Q: What does v2-sregTM give for the TiAgZnIn(110) surface (P4mm, tetragonal) (8.4-Å-thick slab)?
A: The electronic DOS in a window of about ±0.2 eV centered on the Fermi energy is 0.719 states/eV per atom.

Q: What does HSE12 give for a (001) film of Nb (about 14 Å thick)?
A: The electronic DOS in a window of about ±0.2 eV centered on the Fermi energy is 0.822 states/eV per atom.

Task: estimate the DFT-HSE06 result for the TaRuCo₂(100) surface (I4/mmm, tetragonal) (9.2-Å-thick slab).
Answer: electronic DOS in a window of about ±0.2 eV centered on the Fermi energy 0.633 states/eV per atom

Q: What does DFT-r2SCAN give for the (11-20) surface of SrCa2Zn2Ga2 (R-3m) (4.5 Å film) (remark: doubtful)?
A: The electronic DOS in a window of about ±0.2 eV centered on the Fermi energy is 0.469 states/eV per atom.

Task: estimate the N12 result for the Ca₅Zn₄Ga(110) surface (P4/mmm, tetragonal) (10.2-Å-thick slab).
Answer: electronic DOS in a window of about ±0.2 eV centered on the Fermi energy 0.731 states/eV per atom

Q: What does TASK give for the Mg₃PtAu₂(101) surface (P4/mmm, tetragonal) (9.1-Å-thick slab)?
A: The electronic DOS in a window of about ±0.2 eV centered on the Fermi energy is 0.296 states/eV per atom.

Task: estimate the DFT-PBEsol result for the TaAs₂(100) surface (I4/mmm, tetragonal) (10.2-Å-thick slab).
Answer: electronic DOS in a window of about ±0.2 eV centered on the Fermi energy 0.712 states/eV per atom

Q: What does HISS give for VMo₂ (P2₁/m, monoclinic)?
A: The electronic DOS in a window of about ±0.2 eV centered on the Fermi energy is 0.468 states/eV per atom.

Q: What does mBEEF give for the La₃ZnAl₃Si₂(10-10) surface (P-62m, hexagonal) (12.5-Å-thick slab)?
A: The electronic DOS in a window of about ±0.2 eV centered on the Fermi energy is 0.312 states/eV per atom.

Q: What does DFT-r2SCAN give for the (10-10) surface of MgIn6Sn2 (P-3m1) (9.0 Å film) (remark: doubtful)?
A: The electronic DOS in a window of about ±0.2 eV centered on the Fermi energy is 0.329 states/eV per atom.

Task: estimate the WC result for the Nb₂Mo(001) surface (I4/mmm, tetragonal) (4.9-Å-thick slab).
Answer: electronic DOS in a window of about ±0.2 eV centered on the Fermi energy 0.841 states/eV per atom

Q: What does DFT-r2SCAN give for the La₃N₂S(11-20) surface (P-3m1, trigonal) (5.7-Å-thick slab)?
A: The electronic DOS in a window of about ±0.2 eV centered on the Fermi energy is 0.538 states/eV per atom.